DFT-r2SCAN gives low-density amorphous InGaZnO4 (4.75 g/cm³) with one O atom replaced by N (at an O site originally bonded to Ga at 1.83 Å, In at 2.10 Å, In at 2.21 Å) (remark: a learned potential made the glass; not checked against measurements, and a related check on crystals missed; one site in one model) a reaction energy Er for occupying the vacant O site from ½N2 (charge state going from 0 to -1, electron chemical potential at the CBM, negative if downhill) of 1.06 eV and a reaction energy Er for occupying the vacant O site from ½N2 (charge state going from +2 to -1, electron chemical potential at the CBM, negative if downhill) of -0.20 eV.